DFT-r2SCAN predicts that HfMnGa5 (P4/mmm) has a formation energy per atom of -0.3 eV/atom.

DFT-r2SCAN gives MnPt$_2$Ag (P4/mmm) a formation energy per atom of -0.4 eV/atom.

r2SCAN+rVV10 gives Ga3AlCl6 (Cmc21) a formation energy per atom of -1.2 eV/atom.

DFT-r2SCAN predicts that EuIr$_2$B$_2$ (Fddd) has a formation energy per atom of -0.8 eV/atom.

DFT-r2SCAN predicts that Sc$_2$CuAg (P4/mmm) has a formation energy per atom of -0.3 eV/atom.

DFT-r2SCAN predicts that Mg$_3$MnAu$_{12}$ (P4/mmm) has a formation energy per atom of -0.3 eV/atom.

DFT-r2SCAN gives Hf$_2$Ti$_4$In$_2$C (Immm) a formation energy per atom of -0.4 eV/atom.

r2SCAN+rVV10 gives K$_2$PbCl$_4$ (Pbam) a formation energy per atom of -1.9 eV/atom.